DFT results

KRhS2 (P-3m1, trigonal) was studied in rev-vdW-DF2, where its computed band-gap energy equals 1.0 eV.

Within SCAN+rVV10, BaRhO6I (P312) (+6.75% shear strain between [11-20] and [0001]) is found to have an E(ε) − E(0) of 7.574 meV atom⁻¹ and a stress in shear of 2.220 GPa.

TaAu (P4/mmm) (on the lattice of TaPt) was studied in HSE06, where its lowest zone-center optical phonon frequency (negative if imaginary) equals 127.1 1/cm.

Within PET-OMat-S (machine-learned potential), Mg2Cd2ZnTe5 (R3m, rhombohedral) is found to have a B_0 of 35 GPa.

Sn2S3Te (P-3m1, trigonal) was studied in LDA (remark: doubtful: it includes the strain energy of another functional's geometry), where its E_form equals -0.4 eV atom⁻¹.

MgZn3Te4 (P-43m, cubic) (+3% biaxial strain parallel to (110), zero out-of-plane strain) was studied in PBEsol (remark: doubtful), where its average ε_∞ equals 8.291 and its orientationally averaged refractive index in the long-wavelength limit equals 2.879.

Within PBEsol, SnMg3SeTe3 (Pmm2, orthorhombic) is found to have a hole effective mass m_h* harmonically averaged over directions of 0.692 m₀.

Within CAM-B3LYP, CaTlSbBr2Cl4 (C2, monoclinic) is found to have a computed direct gap E_g,dir of 6.523 eV.